{"formula": "NiSi2(110)/FE-HfO2(001) (Pca2_1)/NiSi2(110) junction at zero bias (short circuit)", "case": "8 cation planes thick, fluorite-type NiSi2 strained to fit the film, abrupt single-domain model, polarization counted from cubic fluorite, polarized from bottom to top, with one O moved from the film's outermost layer into the electrode at the bottom interface, one per 79 Å², neutral cell, planes counted from the interface that the polarization points away from", "xc": "r2SCAN+rVV10", "remark": "not checked against measurements", "out-of-plane polar cation–anion displacement in cation layer 2 [Å]": 0.33, "out-of-plane polar cation–anion displacement in cation layer 3 [Å]": 0.34, "out-of-plane polar cation–anion displacement in cation layer 4 [Å]": 0.35, "out-of-plane polar cation–anion displacement in cation layer 5 [Å]": 0.36, "out-of-plane polar cation–anion displacement in cation layer 6 [Å]": 0.36, "out-of-plane polar cation–anion displacement in cation layer 7 [Å]": 0.37}
{"formula": "short-circuited Mo(110)/Hf0.5Zr0.5O2(001)/Mo(110) capacitor with a polar Pca2_1 film", "case": "N = 8 cation planes, ordered solid solution, bcc Mo coherently strained to the film, abrupt single-domain slab, polarization measured from cubic Fm-3m fluorite, P along bottom→top, one O atom inserted between cation planes 7 and 8 from the bottom, one O per 79 Å² in-plane, neutral cell, planes indexed from the interface the polarization points away from", "xc": "r2SCAN+rVV10", "remark": "not checked against measurements; the defect may be spread over several sites", "out-of-plane polar cation–anion displacement in cation layer 2 [Å]": 0.28, "out-of-plane polar cation–anion displacement in cation layer 3 [Å]": 0.30, "out-of-plane polar cation–anion displacement in cation layer 4 [Å]": 0.30, "out-of-plane polar cation–anion displacement in cation layer 5 [Å]": 0.31, "out-of-plane polar cation–anion displacement in cation layer 6 [Å]": 0.31, "out-of-plane polar cation–anion displacement in cation layer 7 [Å]": 0.21}